Calculated properties

MnNiP in P$\bar{6}$2m, neutral missing P atom (next to 3 Mn and 6 Ni), 27-atom supercell, referenced to the pure elements by PBEsol -> E$_{form}$ 2.69 eV
Ta$_4$WC$_5$ in I4/m by PBE -> N(E) within ~0.2 eV of E$_F$ 0.346 states/eV per atom
CaInAlO4 in R3m, (11-20) surface, 8.5 Å film by PBE (remark: doubtful: it includes the strain energy of another functional's geometry) -> surface energy per unit area 0.52 J/m²
CaPbTe$_2$(11$\bar{2}$0) in R$\bar{3}$m, 6.8 Å thick film by PBEsol -> valence band maximum below the vacuum level 4.17 eV
chalcopyrite CuGaSe2 in I-42d, (110) surface, 6.0 Å film by RPBE -> calculated E$_g$ (direct) 1.117 eV [observed: bulk CuGaSe2 (chalcopyrite, I-42d): band gap = 1.68 eV (300 K)]
BaSrSi4 in I-4m2, (100) surface, 9.0 Å film by PBEsol -> work function 3.00 eV
ordered HfGe$_{0.5}$Si$_{1.5}$N$_4$ in Pm by PBEsol (remark: doubtful) -> hole effective mass m$_h$* harmonically averaged over directions 1.521 m0
SnSi2Ge3 in I-4m2, (100) surface, 6.1 Å film, hydrogen-capped by PBE -> calculated E$_g$ (direct) 1.022 eV
ordered AlAs$_{0.5}$Sb$_{0.5}$ in Cm by revPBE+D3 -> ΔH$_f$ -0.32 eV atom⁻¹
CO2 in P6222 by HSE03 -> calculated bandgap energy 7.97 eV
Sn$_2$GeSb$_6$Te$_{12}$, freestanding sheet by HSE06@PBE -> electron affinity χ 4.12 eV
ordered MgSe$_{0.25}$Te$_{0.75}$(010) in Cm, 11.3 Å thick film by PET-OMat-S (machine-learned potential) -> surface energy per unit area 0.28 J/m²